Computed values

At the r2SCAN50 level, CoSr$_3$C$_3$PN$_2$ (Pm, #6) (remark: doubtful: the cell and its end members may not have kept one structure) shows an energy of mixing from Sr3CoC3N3 and Sr3CoC3P3 in the P63/m structure of 9.706 meV/atom.
According to SevenNet-l3i5 (machine-learned potential), Co$_2$Sr$_6$C$_6$P$_5$N (Pm, #6) has an energy of mixing from Sr3CoC3N3 and Sr3CoC3P3 in the P63/m structure of 8.408 meV/atom.